Calculated properties

crystal, space group, case, theory, result
NbRh2Al, P4/mmm, on the lattice of MoRh2Al, r2SCAN+rVV10, ab-plane ρ × λ 7.953 10⁻¹⁶ Ω m²; ρλ along the c-axis 8.448 10⁻¹⁶ Ω m²
Mg₃AgCu₂, No. 123, -, DFT (PBEsol), ab-plane ρ × λ 8.699 10⁻¹⁶ Ω m²; ρλ along the c-axis 9.512 10⁻¹⁶ Ω m²; Poisson's ratio from the Hill-averaged bulk and shear moduli 0.317
VIr, I41/amd, -, DFT (PBEsol), ab-plane ρ × λ 8.305 10⁻¹⁶ Ω m²; ρλ along the c-axis 6.662 10⁻¹⁶ Ω m²
Ba₂YS₃, No. 164, -, DFT (PBEsol), ab-plane ρ × λ 23.43 10⁻¹⁶ Ω m²; ρλ along the c-axis 80.45 10⁻¹⁶ Ω m²; Poisson's ratio from the Hill-averaged bulk and shear moduli 0.261; polycrystalline P-wave velocity 4.791 km/s; aggregate shear-wave velocity VS 2.726 km/s; elastic-constant Debye temperature TD 301.1 K
ZrTaNb, No. 107, with the lattice vectors of TiTaNb, DFT (PBEsol), ab-plane ρ × λ 4.765 10⁻¹⁶ Ω m²; ρλ along the c-axis 6.754 10⁻¹⁶ Ω m²
W₂Cu, No. 164, -, r2SCAN meta-GGA, ab-plane ρ × λ 11.74 10⁻¹⁶ Ω m²; ρλ along the c-axis 7.150 10⁻¹⁶ Ω m²
body-centered cubic Ta, -, under uniaxial strain of +1% in the [001] direction, AM05, ab-plane ρ × λ 4.209 10⁻¹⁶ Ω m²; ρλ along the c-axis 4.353 10⁻¹⁶ Ω m²
ZrTaNbRu₃, No. 99, -, DFT (PBEsol), ab-plane ρ × λ 10.28 10⁻¹⁶ Ω m²; ρλ along the c-axis 7.907 10⁻¹⁶ Ω m²; Poisson's ratio from the Hill-averaged bulk and shear moduli 0.356; polycrystalline P-wave velocity 5.255 km/s; aggregate shear-wave velocity VS 2.482 km/s; elastic-constant Debye temperature TD 330.2 K
BaZn₂Sn, No. 166, -, DFT (PBEsol), ab-plane ρ × λ 13.15 10⁻¹⁶ Ω m²; ρλ along the c-axis 16.37 10⁻¹⁶ Ω m²; Poisson's ratio from the Hill-averaged bulk and shear moduli 0.321; polycrystalline P-wave velocity 3.105 km/s; aggregate shear-wave velocity VS 1.594 km/s; elastic-constant Debye temperature TD 179.4 K
AgAlTe₂, No. 166, with the lattice vectors of InAlTe₂, r2SCAN meta-GGA, ab-plane ρ × λ 62.55 10⁻¹⁶ Ω m²; ρλ along the c-axis 166.7 10⁻¹⁶ Ω m²
Y2IrAgC, P4/mmm, -, DFT (PBEsol), ab-plane ρ × λ 20.66 10⁻¹⁶ Ω m²; ρλ along the c-axis 16.83 10⁻¹⁶ Ω m²; Poisson's ratio from the Hill-averaged bulk and shear moduli 0.285; polycrystalline P-wave velocity 4.928 km/s; aggregate shear-wave velocity VS 2.703 km/s; elastic-constant Debye temperature TD 337.3 K
Ti₂GaN, No. 160, -, r2SCAN meta-GGA, ab-plane ρ × λ 12.94 10⁻¹⁶ Ω m²; ρλ along the c-axis 20.72 10⁻¹⁶ Ω m²; relative total energy (P63/mmc phase taken as zero) 30.13 meV atom⁻¹
ZrWGe2Si2, P4mm, -, DFT (PBEsol), ab-plane ρ × λ 13.01 10⁻¹⁶ Ω m²; ρλ along the c-axis 27.88 10⁻¹⁶ Ω m²; Poisson's ratio from the Hill-averaged bulk and shear moduli 0.194; polycrystalline P-wave velocity 6.207 km/s; aggregate shear-wave velocity VS 3.823 km/s; elastic-constant Debye temperature TD 504.2 K
MgLa2N2, I4/mmm, -, DFT (PBEsol), ab-plane ρ × λ 32.13 10⁻¹⁶ Ω m²; ρλ along the c-axis 11.52 10⁻¹⁶ Ω m²; Poisson's ratio from the Hill-averaged bulk and shear moduli 0.246; polycrystalline P-wave velocity 5.390 km/s; aggregate shear-wave velocity VS 3.129 km/s; elastic-constant Debye temperature TD 388.1 K
TiMoSb, No. 107, -, r2SCAN meta-GGA, ab-plane ρ × λ 12.57 10⁻¹⁶ Ω m²; ρλ along the c-axis 6.278 10⁻¹⁶ Ω m²
Ta2AsP, R3m, -, DFT (PBEsol), ab-plane ρ × λ 11.71 10⁻¹⁶ Ω m²; Poisson's ratio from the Hill-averaged bulk and shear moduli 0.329; polycrystalline P-wave velocity 4.934 km/s; aggregate shear-wave velocity VS 2.491 km/s; elastic-constant Debye temperature TD 327.2 K
Ti₂LiSb₃, No. 115, -, DFT (PBEsol), ab-plane ρ × λ 18.83 10⁻¹⁶ Ω m²; ρλ along the c-axis 24.16 10⁻¹⁶ Ω m²; Poisson's ratio from the Hill-averaged bulk and shear moduli 0.273; polycrystalline P-wave velocity 4.726 km/s; aggregate shear-wave velocity VS 2.642 km/s; elastic-constant Debye temperature TD 324.4 K
La₃GeTe₂, No. 164, -, DFT (PBEsol), ab-plane ρ × λ 27.24 10⁻¹⁶ Ω m²; ρλ along the c-axis 27.55 10⁻¹⁶ Ω m²; Poisson's ratio from the Hill-averaged bulk and shear moduli 0.276; polycrystalline P-wave velocity 3.936 km/s; aggregate shear-wave velocity VS 2.188 km/s; elastic-constant Debye temperature TD 229.1 K
WCu, No. 123, with the lattice vectors of WIr, r2SCAN+rVV10, ab-plane ρ × λ 7.357 10⁻¹⁶ Ω m²; ρλ along the c-axis 11.34 10⁻¹⁶ Ω m²
Li, Im-3m, -2.4% uniaxial strain along [001], OFR2, "ab-plane ρ × λ 9.206 10⁻¹⁶ Ω m²; ρλ along the c-axis 9.190 10⁻¹⁶ Ω m²; energy relative to the unstrained structure 1.567 meV atom⁻¹; σ (uniaxial, tension positive) -0.807 GPa"
LaZnSbN, No. 160, -, r2SCAN meta-GGA, ab-plane ρ × λ 14.46 10⁻¹⁶ Ω m²; ρλ along the c-axis 179.1 10⁻¹⁶ Ω m²
BaAuMg₂Si, No. 107, -, DFT (PBEsol), ab-plane ρ × λ 19.69 10⁻¹⁶ Ω m²; ρλ along the c-axis 15.74 10⁻¹⁶ Ω m²; Poisson's ratio from the Hill-averaged bulk and shear moduli 0.265; polycrystalline P-wave velocity 4.097 km/s; aggregate shear-wave velocity VS 2.317 km/s; elastic-constant Debye temperature TD 266.6 K
TiAgZnCd, No. 99, -, r2SCAN meta-GGA, ab-plane ρ × λ 9.442 10⁻¹⁶ Ω m²; ρλ along the c-axis 16.70 10⁻¹⁶ Ω m²
TaAl, No. 129, with the lattice vectors of WAl, DFT (PBEsol), ab-plane ρ × λ 6.623 10⁻¹⁶ Ω m²; ρλ along the c-axis 11.22 10⁻¹⁶ Ω m²